At the r²SCAN+rVV10 level, the etch step (*N)2(*NH)SiF + HF(g) + NH3(g) → (*N)2SiF2 + *NH2 + NH3(g) (HF breaking the Si-N back bond (to *NH), with NH3 as the proton's relay) on amorphous Si3N4 slab bearing 4.3 NH2 and 4.3 NH per square nanometer of surface (fourfold-coordinated Si, initially 1.61 Å from F and 1.70/1.78/1.82 Å from its N neighbors, 1.70 Å bond dissociates, 1.16 nm² simulation cell) (remark: one patch of a glass that a learned potential made; one site of one small amorphous model; the surface is metastable, as it has a lower form) shows a pre-reaction highest occupied energy level of the slab with respect to vacuum of -4.74 eV and an E_LUMO − E_vac of the slab before reaction of -0.89 eV.

At the r²SCAN+rVV10 level, the etch step (*F)(*O)2(*OH)GaF2 → the surface without it + GaF3(g) (GaF3 leaving; once the site has reacted with 3 HF) on β-Ga2O3(010) surface without terminating groups (1.37 nm² surface cell) (remark: other bonds change too; the surface is metastable, as it has a lower form) shows a top of the slab's occupied states relative to vacuum at the end of the step, with any evolved gas removed of -6.25 eV, a lowest unoccupied eigenvalue of the reacted slab, referenced to the vacuum level, with no gas-phase products present of -4.40 eV and a Δμ per cell along the outward normal (final minus initial surface, any gaseous product removed) of 0.31 e Å.

At the r²SCAN+rVV10 level, the reaction Sn(NMe2)4 → Sn(NMe2)3* + NMe2* (dissociative adsorption) on bare monoclinic ZrO2(-111) (1.33 nm² cell) shows a vacuum-aligned highest occupied eigenvalue of the initial slab of -6.88 eV, a vacuum-referenced LUMO level of the slab prior to the reaction of -2.72 eV and a change in outward dipole moment per cell from the initial surface to the transition state of 0.61 e Å.

According to r²SCAN+rVV10, the reaction O-H* + AsCl3 → O-AsCl2* + HCl (first ligand exchange) on hydroxylated m-HfO2(-111) with 2.3 terminal and 2.3 bridging OH per nm² (1.31 nm² supercell) (remark: the reference surface relaxed to a lower form; the surface rearranged as it relaxed) has a vacuum-aligned highest occupied eigenvalue of the initial slab of -6.81 eV, a vacuum-referenced LUMO level of the slab prior to the reaction of -2.01 eV and a change in outward dipole moment per cell from the initial surface to the transition state of -0.70 e Å.

At the r²SCAN+rVV10 level, the etch step CF3I(g) → CF3 (on 1 O) + I (on 1 Al), with the surface's O-Al and O-Al formed (CF3I breaking its C-I bond) on bare (0001)-oriented α-Al2O3 surface (1.37 nm² surface cell) shows a pre-reaction highest occupied energy level of the slab with respect to vacuum of -6.70 eV, an E_LUMO − E_vac of the slab before reaction of -1.34 eV and a Δμ_z per cell (surface with adsorbed products − initial surface, z pointing out of the surface) of -0.91 e Å.

According to r²SCAN+rVV10, the reaction CBr4(g) → CBr3* + Br* (dissociative adsorption; CBr3 goes to the Al atom and Br to the N atom) at two bonded surface atoms (bare Al and bare N) on clean (10-10) surface of AlN (1.23 nm² supercell) (remark: its k-points omit Γ, so the gap may be too wide) has a vacuum-aligned highest occupied eigenvalue of the initial slab of -5.84 eV and a vacuum-referenced LUMO level of the slab prior to the reaction of -2.42 eV.

According to r²SCAN+rVV10, the reaction O-H* + O-Mg(C5H5)* → (O)2Mg* + CpH (later ligand exchange; following O-H* + MgCp2 → O-Mg(C5H5)* + CpH; the grafted Mg is bonded to one O and one OH of the surface) on (101) face of α-cristobalite (SiO2) bearing 4.9 single silanols (≡Si–OH) per square nanometre (1.63 nm² supercell) (remark: may be largely strain) has a top of the slab's occupied states referenced to vacuum after the step once any gaseous product has left of -7.06 eV, a vacuum-aligned lowest empty level of the slab after reaction and purge of any gaseous product of -1.56 eV and a reaction-induced change in the cell's outward surface dipole, with any gaseous byproduct removed, relative to the surface before the step of 0.33 e Å.

At the r²SCAN+rVV10 level, the etch step (*Ge)GeH2(OH) → *GeH + GeH(OH)(g) (GeH(OH) leaving) on Ge(111) surface with each topmost Ge atom bonded to one H atom (1.25 nm² surface cell) (remark: its k-points omit Γ, so the gap may be too wide) shows a pre-reaction highest occupied energy level of the slab with respect to vacuum of -4.89 eV, an E_LUMO − E_vac of the slab before reaction of -3.41 eV and a top of the slab's occupied states relative to vacuum at the end of the step, with any evolved gas removed of -4.69 eV.

At the r²SCAN+rVV10 level, the etch step (*Si)SiF3 + *Ge-F → *Si-*Ge + SiF4(g), where the two that stay were already bonded before the step (SiF4 leaving, with a neighbour's F; once the site has reacted with 2 F2) on dimerized Si0.5Ge0.5(100)-(2×1) with all dimer atoms singly capped by fluorine (starting coordination of the Si site: 3 F at 1.56, 1.58, 1.60 Å + 1 Si at 2.33 Å, scissile bond 2.33 Å, A_cell = 1.22 nm²) (remark: its k-points omit Γ, so the gap may be too wide; one random arrangement of the alloy) shows a pre-reaction highest occupied energy level of the slab with respect to vacuum of -7.15 eV and an E_LUMO − E_vac of the slab before reaction of -5.50 eV.

At the r²SCAN+rVV10 level, the etch step *Zn + *OH + HF(g) → *Zn-F + H2O(g) (HF turning OH into H2O) on hydroxylated wurtzite ZnO(10-10), with 3.0 terminal OH, 3.0 bridging OH and 3.0 H2O per nm² (1.34 nm² surface cell) shows a pre-reaction highest occupied energy level of the slab with respect to vacuum of -5.85 eV, an E_LUMO − E_vac of the slab before reaction of -4.07 eV and a change in outward dipole moment per cell from the initial surface to the transition state of -0.17 e Å.

According to r²SCAN+rVV10, the reaction Cl* + H* → HCl(g) (recombinative desorption) at two top atoms that face each other across a trough (Al-Cl and As-H) on AlAs(110) slab, otherwise clean (1.36 nm² supercell) (remark: its k-points omit Γ, so the gap may be too wide) has a vacuum-aligned highest occupied eigenvalue of the initial slab of -5.89 eV, a vacuum-referenced LUMO level of the slab prior to the reaction of -4.10 eV, a top of the slab's occupied states referenced to vacuum after the step once any gaseous product has left of -5.81 eV and a vacuum-aligned lowest empty level of the slab after reaction and purge of any gaseous product of -3.96 eV.

At the r²SCAN+rVV10 level, a neutral Sb atom on N's site in clean (11-20) surface of AlN (1.07 nm² supercell) (remark: includes a rearrangement of the surface; its k-points omit Γ, so the gap may be too wide) shows a highest occupied level of the slab (with Sb in the third atomic layer, relative to vacuum) of -4.85 eV, a lowest unoccupied level of the slab (with Sb in the third atomic layer, relative to vacuum) of -2.24 eV, a highest occupied level of the slab (with Sb in the fourth atomic layer, relative to vacuum) of -4.71 eV and a lowest unoccupied level of the slab (with Sb in the fourth atomic layer, relative to vacuum) of -2.07 eV.

At the r²SCAN+rVV10 level, the etch step (*As)2(*AsH)GaF → the surface without it + GaF(g) (GaF leaving; once the site has reacted with 1 HF) on uncovered GaAs (110) crystal face (1.35 nm² surface cell) (remark: its k-points omit Γ, so the gap may be too wide) shows a pre-reaction highest occupied energy level of the slab with respect to vacuum of -5.75 eV, an E_LUMO − E_vac of the slab before reaction of -4.04 eV, a top of the slab's occupied states relative to vacuum at the end of the step, with any evolved gas removed of -5.48 eV and a lowest unoccupied eigenvalue of the reacted slab, referenced to the vacuum level, with no gas-phase products present of -4.13 eV.

According to r²SCAN+rVV10, the reaction O-H* + O-Ta(NMe2)4* → (O)2Ta(NMe2)3* + HNMe2 (later ligand exchange; following O-H* + Ta(NMe2)5 → O-Ta(NMe2)4* + HNMe2; the grafted Ta is bonded to one O of the surface) on Si(100)-(2×1):OH,H (1 OH + 1 H per dimer, all OH on one side of the row) (1.18 nm² supercell) (remark: its k-points omit Γ, so the gap may be too wide; may be largely strain) has a top of the slab's occupied states referenced to vacuum after the step once any gaseous product has left of -4.41 eV and a vacuum-aligned lowest empty level of the slab after reaction and purge of any gaseous product of -2.88 eV.

According to r²SCAN+rVV10, the reaction H* + H* → H2(g) (recombinative desorption) at two top atoms that face each other across a trough (Ga-H and P-H) on otherwise clean GaP(110) (1.25 nm² cell) (remark: its k-points omit Γ, so the gap may be too wide) has a vacuum-aligned highest occupied eigenvalue of the initial slab of -5.67 eV, a vacuum-referenced LUMO level of the slab prior to the reaction of -3.88 eV and a top of the slab's occupied states referenced to vacuum after the step once any gaseous product has left of -5.80 eV.

According to r²SCAN+rVV10, the reaction N2H4 → NHNH2* + H* (dissociative adsorption) on bare anatase TiO2(101) (1.16 nm² cell) has a vacuum-aligned highest occupied eigenvalue of the initial slab of -7.86 eV, a vacuum-referenced LUMO level of the slab prior to the reaction of -4.97 eV and a change in outward dipole moment per cell from the initial surface to the transition state of 0.73 e Å.